When niobium incorporated on the tantalum sublattice in trigonal LiBa3Ta2O9 [P-3m1] (1-in-6 replacement) is calculated with hybrid DFT (HSE06), the N(E) within ~0.4 eV of EF is 0.503 states/eV per atom.
When bismuth incorporated on the cadmium sublattice in monoclinic Cu2CdGeS3Se [Cm] (1-in-4 replacement) is calculated with hybrid DFT (HSE06) (remark: doubtful: it includes the strain energy of another functional's geometry), the energy of substitution is 2.42 eV.
We ran AM05 on rhodium incorporated on the cobalt sublattice (site 2 of 2) in orthorhombic LaYCo4 [Pmmm] (1-in-16 replacement) (remark: doubtful: it includes the strain energy of another functional's geometry) and found that its energy of substitution is -0.67 eV.
When a (010)-oriented surface of orthorhombic VWMo2Si8 [Cmm2] (film thickness 3.9 Å) is calculated with DFT (PBEsol), the E_surf is 2.57 J/m^2.
We ran DFT (r2SCAN) on tetragonal TiAu2Cu [P4/mmm] and found that its cell length a is 3.030 Å, its lattice parameter c is 6.841 Å, its density ρ is 13.36 g cm⁻³, its average nearest-neighbour interatomic distance is 2.709 Å and its closest atom–atom distance is 2.676 Å.
When a (311)-oriented surface of L12 Ni3Si (film thickness 4.2 Å) is calculated with PET-OMat-S (machine-learned potential), the E_surf is 2.13 J/m^2.
We ran hybrid DFT (HSE06) on a (100)-oriented surface of tetragonal Ta2NbO6 [P4_2/mnm] (film thickness 9.9 Å) and found that its theoretical electronic band gap is 0.88 eV.
We ran DFT (r2SCAN) on a (111)-oriented surface of cubic MgPt3 [Pm-3m] (film thickness 6.8 Å) and found that its average nearest-neighbour interatomic distance is 2.735 Å, its film thickness measured between the outermost atomic centers is 4.807 Å and its closest atom–atom distance is 2.717 Å.
We ran DFT (PBEsol) on a (110)-oriented surface of orthorhombic SrCd2 [Imma] (film thickness 8.5 Å) and found that its N(E) within ~0.2 eV of EF is 0.738 states/eV per atom.
When tetragonal Pd2Ni [I4/mmm] is calculated with MACE-MPA-0 (machine-learned potential), the frequency of the lowest Γ-point optical mode (negative values denote imaginary frequencies) is 116.7 cm-1.
We ran DFT (r2SCAN) on Li substituting for Pd in Zr2PdAu3 [P4mm] (1 in 4) and found that its N(E) within ~0.4 eV of EF is 0.419 states/eV per atom.
We ran r²SCAN+SOC on orthorhombic Ti10Ge3Si3 [Amm2] and found that its N(E) within ~0.4 eV of EF is 0.652 states/eV per atom.
When silver incorporated on the magnesium sublattice in hexagonal MgCu2 [P6_3/mmc] (1-in-12 replacement) is calculated with DFT (PBEsol), the energy of substitution is 0.40 eV.
When hexagonal Ca2RhAl3 [P6_3/mmc] is calculated with PET-OMat-S (machine-learned potential), the E_form is -0.57 eV per atom.
When a (11-20)-oriented surface of rhombohedral KIrF6 [R-3m] (film thickness 11.4 Å) is calculated with HISS (remark: doubtful: it includes the strain energy of another functional's geometry), the E_surf is 0.06 J/m^2.
We ran hybrid DFT (HSE06) on neutral indium on the gallium site in monoclinic InGa2AlAs4 [C2/m] (vs. pure elements, 32 atoms/cell) (remark: doubtful: it includes the strain energy of another functional's geometry) and found that its E_form is 0.10 eV.